DFT results

r²SCAN run on low-density amorphous InGaZnO4 (5.24 g/cm³), O atom (bonded to 2 In and 2 Zn; 3.40 Å from the defect) at an O vacancy holding one H (charge +1; as H on metal; the missing O was bonded to 1 Ga and 2 Zn; nearest metals Ga at 1.9 Å, Zn at 2.1 Å, Zn at 2.2 Å, Zn at 3.0 Å and Ga at 3.0 Å) (remark: such values missed their lab check; a learned potential made the glass; includes a lasting rearrangement of the glass) finished: electric quadrupole coupling constant C_Q of the O-17 nucleus = -1.45 MHz, ηQ = 0.53